compound; space group; theory; wavenumber of the lowest-lying optical phonon at the Brillouin zone centre (negative if imaginary) [cm⁻¹]
AuPd2In; P4/mmm; LDA; 108.8
Ti5WZn2; I4/mmm; PBEsol; 79.19